Computed values

| compound | space group | functional | remark | ΔE_f [eV per atom] |
|---|---|---|---|---|
| CdZn2HgS4 | No. 82 | PET-MAD-S 1.6 (machine-learned potential) | - | -0.77 |
| Y5Sc3Bi6As2 | No. 166 | PET-OMAD-S+D3(BJ) (machine-learned potential) | - | -0.99 |
| NiCu9 | Cm | DFT-PBEsol | - | 0.01 |
| TiSnTaS6 | No. 146 | r²SCAN+D3(BJ) | - | -1.10 |
| Pd3SnSSe4 | No. 156 | PET-MAD-S 1.6 (machine-learned potential) | doubtful: it includes the strain energy of another functional's geometry | -0.28 |
| Sc2ZrNiCu2Al3 | No. 38 | DFT-PBEsol | - | -0.54 |
| Fe2Ni12InGa | No. 139 | DFT-r2SCAN | doubtful: it includes the strain energy of another functional's geometry | -0.14 |
| RbNaSc2S4 | No. 187 | DFT-HSE06 | - | -1.91 |
| RbKMg2BiSb | No. 38 | DFT-r2SCAN | doubtful: it includes the strain energy of another functional's geometry | -0.67 |
| YSc4GaN6 | No. 10 | DFT-r2SCAN | - | -1.77 |
| TaCoSi | No. 216 | PET-OMat-S (machine-learned potential) | - | -0.60 |
| MnFe3Co3 | No. 42 | MS-B86bl | doubtful: it includes the strain energy of another functional's geometry | -0.03 |
| CaHfPb2O6 | F-43m | WC | doubtful: it includes the strain energy of another functional's geometry | -2.10 |
| CoNi3S4 | No. 215 | DFT-r2SCAN | - | -0.44 |
| Sr2As2O2S3 | C2/m | DFT-PBEsol | - | -1.52 |
| AgLuS2 | R-3m | PET-OMat-S (machine-learned potential) | - | -1.28 |